Experiment gives unstrained In2O3 (Ia-3) an electron mass of 0.3 m_e (crystalline).
Q: What does GGA-PBE give for corundum-type indium oxide in No. 167 ((10-10)-plane biaxial strain: +1%)?
A: The m_e* is 0.13 m0.

Task: estimate the GGA-PBEsol result for O5SbTa in No. 107.
Answer: m_e* 0.93 m0

Q: What does GGA-PBE give for ordered Mg0.5Zn0.5O in No. 31 (biaxially strained by +2% in the (001) plane, cell otherwise fixed)?
A: The m_e* is 0.25 m0.

Task: estimate the LAK result for BaSrHfTiO6 in Pmmm (remark: doubtful: the result may have an error that comes from the set-up or the analysis).
Answer: m_e* 0.80 m0

Task: estimate the GGA-PBEsol result for Y3Sc2InN6 in P2/m (-1.5% uniaxial strain along [100]).
Answer: m_e* 0.25 m0

Task: estimate the rSCAN result for cesium thallium trichloride in No. 225 (uniaxial ε_[110] = +2%, ε_⊥ = 0) (remark: doubtful).
Answer: m_e* 0.32 m0

Task: estimate the r2SCAN+D3(BJ)-ATM+SOC result for ordered In0.25Ga0.25Al0.5N in No. 187 (under an applied pressure of 2 GPa).
Answer: m_e* 0.20 m0

Task: estimate the rSCAN result for AlAs4B3 in No. 215 (biaxially strained by -4.5% in the (001) plane, cell otherwise fixed).
Answer: m_e* 0.30 m0

Task: estimate the GGA-PBE result for Ga2AlN3 in Cm (-1.5% uniaxial strain along [100]).
Answer: m_e* 0.21 m0

Task: estimate the GGA-PBEsol result for ordered Mg0.25Hg0.25Zn0.5Te in No. 115 (uniaxial ε_[100] = -2.25%, ε_⊥ = 0).
Answer: m_e* 0.07 m0

Q: What does rVV10 give for ordered Sn0.5Ge0.5S0.5Se0.5 in No. 6 (biaxially strained by +3% in the (001) plane, cell otherwise fixed) (remark: doubtful)?
A: The m_e* is 0.28 m0.

As measured, SiC (phase not stated) has an electron mass of 0.6 m_e.
Task: estimate the GFN1-xTB (tight binding) result for SiC in P3m1.
Answer: m_e* 0.60 m0

Q: What does GGA-PBEsol give for Cs2InAlH6 in Fm-3m (remark: doubtful: the gap is so narrow that the bands may be inverted)?
A: The m_e* is 0.51 m0.

Q: What does GGA-PBE give for Cd5SSe6Zn2 in No. 160 ((10-10)-plane biaxial strain: +4.5%)?
A: The m_e* is 0.07 m0.

Task: estimate the GGA-PBE result for AlIn2GaN4 in Cm (+0.75% shear strain between [010] and [100]).
Answer: m_e* 0.10 m0

Task: estimate the GGA-PBEsol result for K2MnS2 in No. 72 (uniaxially strained by +0.8% along [100]).
Answer: m_e* 4.01 m0